Calculated properties

Task: estimate the G0W0 with the Wannier-Mott model (from r²SCAN) result for HgTiO3 (mercury titanate) (R3c, no. 161) (remark: with the binding by the Wannier-Mott model).
Answer: calculated optical gap by G0W0 and the Bethe-Salpeter equation 2.51 eV and energy of the lowest direct exciton by G0W0 and the Bethe-Salpeter equation 2.51 eV

Task: estimate the G0W0 with the Bethe-Salpeter equation (from r²SCAN) result for NaCaTiTaO6 (Pc, no. 7).
Answer: calculated optical gap by G0W0 and the Bethe-Salpeter equation 3.94 eV, energy of the lowest direct exciton by G0W0 and the Bethe-Salpeter equation 3.97 eV and calculated binding energy of the exciton that the optical gap counts 0.53 eV